{"compound": "NbTiO4", "space_group": "P21/c", "method": "MACE-MPA-0 (machine-learned potential)", "energy of formation [eV/atom]": -2.88}
{"compound": "In₅SbSe₂Te₇", "space_group": "P3m1", "method": "r2SCAN+D3(BJ)", "energy of formation [eV/atom]": -0.38}